Simulation summary

- AlTiO3 [Pm-3m], at 4 GPa: LDA near-Fermi-level density of states (DOS, window half-width ≈ 0.2 eV) 0.244 states/eV per atom
- tetragonal RuNiAl2 [P4/mmm, no. 123]: PBE near-Fermi-level density of states (DOS, window half-width ≈ 0.2 eV) 0.356 states/eV per atom, average electron speed at the Fermi level 5.265 10⁵ m/s
- tetragonal HfRuSe4 [P4/mmm, no. 123]: r²SCAN near-Fermi-level density of states (DOS, window half-width ≈ 0.2 eV) 0.319 states/eV per atom
- tetragonal CaRuO2Se [P4/mmm, no. 123], at 5 GPa: PBE near-Fermi-level density of states (DOS, window half-width ≈ 0.2 eV) 0.547 states/eV per atom